Simulation summary

We ran PBEsol on MgLaCuGa2 [No. 119] and found that its resistivity ρ at 300 K is 21.1 μΩ-cm.

We ran r2SCAN on Hf2CoPdGe2 [P3m1] and found that its resistivity ρ at 300 K is 73.7 μΩ-cm.

When HfGaAs [No. 129] is calculated with PBEsol, the resistivity ρ at 300 K is 30.3 μΩ-cm.

We ran r2SCAN on monoclinic tungsten diphosphide and found that its resistivity ρ at 300 K is 49.9 μΩ-cm.

We ran r2SCAN on CaAl2La [No. 225] (remark: doubtful: two programs disagree under PBEsol) and found that its resistivity ρ at 300 K is 51.7 μΩ-cm.

When Y2AgSn [No. 38] is calculated with r2SCAN, the resistivity ρ at 300 K is 43.0 μΩ-cm.

We ran r2SCAN on HfAgZn2 [No. 216] and found that its resistivity ρ at 300 K is 21.1 μΩ-cm.

We ran r2SCAN on Co2ZnGe2 [No. 164] and found that its resistivity ρ at 300 K is 16.1 μΩ-cm.

When TaRh2Ga [No. 139] is calculated with r2SCAN, the resistivity ρ at 300 K is 33.8 μΩ-cm.

We ran PBEsol on PdPtGeSi [Pmc21] and found that its resistivity ρ at 300 K is 19.5 μΩ-cm.

When γ''-NbNi3 [No. 139] is calculated with PBEsol, the resistivity ρ at 300 K is 10.7 μΩ-cm.

We ran PBEsol on Mg3IrGa3Ge2 [No. 189] and found that its resistivity ρ at 300 K is 19.0 μΩ-cm.

When Nb3W2Al [No. 123] (with the lattice vectors of V3W2Al) is calculated with PBEsol, the resistivity ρ at 300 K is 17.5 μΩ-cm.

When Ni4AuCuSn2 [Amm2] is calculated with PBEsol, the resistivity ρ at 300 K is 13.8 μΩ-cm.

We ran PBEsol on MoAgNi2 [No. 25] and found that its resistivity ρ at 300 K is 44.0 μΩ-cm.

We ran PBEsol on TiTaAlC [No. 186] and found that its resistivity ρ at 300 K is 14.6 μΩ-cm.

We ran r2SCAN on V4ZnC2S [No. 187] and found that its resistivity ρ at 300 K is 51.0 μΩ-cm.

When ZrVRu2 [No. 225] is calculated with r2SCAN, the resistivity ρ at 300 K is 63.4 μΩ-cm.

When NbTa2Mo [No. 225] (with the lattice vectors of NbW2Mo) is calculated with r2SCAN, the resistivity ρ at 300 K is 8.8 μΩ-cm.

When BaPtCuZn [R3m] is calculated with PBEsol, the resistivity ρ at 300 K is 23.6 μΩ-cm.

When ZrAu5Sb [P4/mmm] is calculated with PBEsol, the resistivity ρ at 300 K is 26.8 μΩ-cm.

We ran PBEsol on BaNi3Ga2 [No. 191] and found that its resistivity ρ at 300 K is 18.0 μΩ-cm.

We ran PBEsol on BaAl2Si2 [No. 164] (remark: doubtful) and found that its resistivity ρ at 300 K is 61.0 μΩ-cm.

When YTaB4 [No. 191] (with the lattice vectors of YVB4) is calculated with r2SCAN, the resistivity ρ at 300 K is 6.4 μΩ-cm.